* arsenopyrite-type RuSbS: HSE06 computed smallest direct gap 1.905 eV